Calculated properties

According to hybrid DFT (HSE06), Ru<sub>2</sub>LaSrGe<sub>2</sub> [P4mm, tetragonal] (sheared by +6.75% between the [100] and [001] axes) has a calculated E<sub>g</sub> of 0.00 eV.

According to r2SCAN+D3(BJ), WSBr<sub>4</sub> [P-1, triclinic] has a crystal density of 5.039 g/cc, a nearest-neighbor distance averaged over all atoms of 2.335 Å, a lattice parameter a of 6.394 Å, a b-axis length of 7.255 Å, a cell parameter along the c axis of 8.405 Å and an average distance from the Br site to its first coordination shell of 2.461 Å. As measured, WSBr4 (P21/c) has a density of 5.06 g/cm³ (single crystal, X-ray density, X-ray diffraction).

According to DFT (r2SCAN), AlAgSiO<sub>4</sub> [I-4, tetragonal] (keeping the AgAlGeO<sub>4</sub> lattice) has a nearest-neighbor distance averaged over all atoms of 1.767 Å and an avg. NN distance at the Si site (4 neighbors) of 1.633 Å.

According to revTPSS, Ga<sub>2</sub>BN<sub>3</sub> [Imm2, orthorhombic] has a calculated direct gap E<sub>g</sub>,dir of 2.501 eV.

According to DFT (r2SCAN), RhNaRbF<sub>6</sub> [P312, trigonal] has a net spin moment of 0.11 Bohr magnetons per atom.

At the MACE-MPA-0 (machine-learned potential) level, InZn<sub>2</sub>PN<sub>4</sub> [I-4, tetragonal] shows an E<sub>form</sub> of -0.28 eV/atom.

At the B3PW91 level, AlInCaSe<sub>4</sub> [I-4, tetragonal] ((100) plane strained biaxially by -1%) shows a calculated E<sub>g</sub> of 3.64 eV.

At the DFT (PBEsol) level, Al<sub>3</sub>GaP<sub>4</sub> [Pmm2, orthorhombic] shows a calculated direct gap E<sub>g</sub>,dir of 1.460 eV.